Computed values

| compound | symmetry | case | functional | remark | result | measured |
|---|---|---|---|---|---|---|
| MgZnO2 | Pmmn | (010) surface, 8.5 Å film | rigid-ion Morse (force field) | - | surface energy γ 1.06 J m-2 | - |
| 211 MAX phase Nb2CAl | - | Va_Nb (q = 0) center, 32 atoms/cell | r2SCAN meta-GGA | - | mean outward relaxation of the nearest neighbours around the defect 0.005 Å; maximum displacement of a host atom from its unrelaxed position 0.079 Å | - |
| TiMoS4 | Pm, #6 | - | PET-OMat-S (machine-learned potential) | doubtful: it includes the strain energy of another functional's geometry | formation energy from the elements -0.93 eV per atom | - |
| LiNbO3-type MgSiO3 | - | (11-20) slab, film thickness 9.7 Å | DFT (PBEsol) | - | calculated band gap 3.63 eV | bulk MgSiO3 (enstatite, Pbca): band gap 8.8 eV (300 K, normal-incidence specular reflectance) |